Calculated properties

| formula | symmetry | case | theory | onset temperature of dynamic stability by SCPH using a PBEsol-corrected machine-learning potential [K] |
|---|---|---|---|---|
| calcium nickel fluoride (CaNiF6) | R-3, rhombohedral | temperature: 300 | self-consistent phonons (a learned potential corrected by PBEsol, on DFT's structure as the potential relaxed it when warm) | 0.0 |
| KCaF3 | Pm-3m | temperature: 300 | self-consistent phonons (a learned potential corrected by PBEsol, on DFT's structure as the potential relaxed it when warm) | 930 |